Calculations on orthorhombic LaInO3 (space group Pnma) with r2SCAN yield a thermal pressure at 300 K (a) of 3.2 MPa/K, a thermal pressure at 300 K (b) of 3.5 MPa/K and a thermal pressure at 300 K (c) of 4.2 MPa/K.
With r2SCAN, we obtain for wurtzite-derived ZnSiN2 a thermal pressure at 300 K (a) of 2.5 MPa/K, a thermal pressure at 300 K (b) of 3.0 MPa/K and a thermal pressure at 300 K (c) of 2.5 MPa/K.
With r2SCAN, we obtain for Mg3V2O8 (space group R-3m, No. 166) a thermal pressure at 300 K (a) of 3.5 MPa/K, a thermal pressure at 300 K (b) of 3.5 MPa/K and a thermal pressure at 300 K (c) of 2.4 MPa/K.
With r2SCAN, we obtain for Ta3SiC (space group Cmcm, No. 63) a thermal pressure at 300 K (a) of 3.6 MPa/K, a thermal pressure at 300 K (b) of 4.2 MPa/K and a thermal pressure at 300 K (c) of 4.9 MPa/K.
With r2SCAN, we obtain for Sc2IrO6 (space group P42/mnm, No. 136) a thermal pressure at 300 K (a) of 2.2 MPa/K, a thermal pressure at 300 K (b) of 2.2 MPa/K and a thermal pressure at 300 K (c) of 3.4 MPa/K.
With r2SCAN, we obtain for Ti2ZnN (space group P63/mmc) a thermal pressure at 300 K (a) of 3.4 MPa/K, a thermal pressure at 300 K (b) of 3.4 MPa/K and a thermal pressure at 300 K (c) of 4.1 MPa/K.
With r2SCAN, we obtain for La3MnAlS7 (space group P63, No. 173) a thermal pressure at 300 K (a) of 2.1 MPa/K, a thermal pressure at 300 K (b) of 2.1 MPa/K and a thermal pressure at 300 K (c) of 1.7 MPa/K.
With r2SCAN, we obtain for Cr2N (space group P-31m, No. 162) a thermal pressure at 300 K (a) of 4.6 MPa/K, a thermal pressure at 300 K (b) of 4.6 MPa/K and a thermal pressure at 300 K (c) of 4.4 MPa/K.
Calculations on chalcopyrite CuAlSe2 (space group I-42d, No. 122) with r2SCAN yield a thermal pressure at 300 K (a) of 1.9 MPa/K, a thermal pressure at 300 K (b) of 1.9 MPa/K and a thermal pressure at 300 K (c) of 1.8 MPa/K.
With r²SCAN+U, we obtain for Mg2VO4 (space group I41/amd) a thermal pressure at 300 K (a) of 3.5 MPa/K, a thermal pressure at 300 K (b) of 3.5 MPa/K and a thermal pressure at 300 K (c) of 3.1 MPa/K.
Calculations on Cr5B3 (space group I4/mcm, No. 140) with r2SCAN yield a thermal pressure at 300 K (a) of 5.0 MPa/K, a thermal pressure at 300 K (b) of 5.0 MPa/K and a thermal pressure at 300 K (c) of 6.2 MPa/K.
With r2SCAN, we obtain for CuAu-I-type MnIr a thermal pressure at 300 K (a) of 6.0 MPa/K, a thermal pressure at 300 K (b) of 6.0 MPa/K and a thermal pressure at 300 K (c) of 5.8 MPa/K.
Calculations on IrGe (space group Pnma, No. 62) with r2SCAN yield a thermal pressure at 300 K (a) of 6.0 MPa/K, a thermal pressure at 300 K (b) of 4.1 MPa/K and a thermal pressure at 300 K (c) of 4.7 MPa/K.
Calculations on GdVO3 (space group Pnma) with r²SCAN+U yield a thermal pressure at 300 K (a) of 3.2 MPa/K, a thermal pressure at 300 K (b) of 4.5 MPa/K and a thermal pressure at 300 K (c) of 4.4 MPa/K.
With r²SCAN+rVV10, we obtain for Bi2MnTe4 (space group R-3m, No. 166) a thermal pressure at 300 K (a) of 1.6 MPa/K, a thermal pressure at 300 K (b) of 1.6 MPa/K and a thermal pressure at 300 K (c) of 1.1 MPa/K.
With r2SCAN, we obtain for CaTa4O11 (space group P6322) a thermal pressure at 300 K (a) of 3.0 MPa/K, a thermal pressure at 300 K (b) of 3.0 MPa/K and a thermal pressure at 300 K (c) of 1.0 MPa/K.